Calculated properties

According to harmonic transition-state theory on RPBE//rev-vdW-DF2, CH$_2$NC* → CHNC* + H* on Rh(111) has a lg(k$_{fwd}$/s⁻¹) at 200 °C of 2.0, a lg(k$_{fwd}$/s⁻¹) at 300 °C of 3.7, a lg(k$_{fwd}$/s⁻¹) at 400 °C of 4.9 and a log10 of the reverse reaction rate per site in s⁻¹ at unit coverages and 300 °C of 8.2.